First-principles data

r2SCAN+rVV10 run on (101) surface of α-cristobalite SiO2 with 4.9 Q³ silanols/nm², band of the twist of CH2 bonded to C and O (mixed with the rock of CH3 bonded to C; one mode per cell) at the reacting site after the step O-H* + SiMe3(OEt) → O-SiMe2(OEt)* + CH4, cell covering 1.6 square nanometres (remark: the product may have lower forms) finished: contribution of the assigned motion to the band = 79 %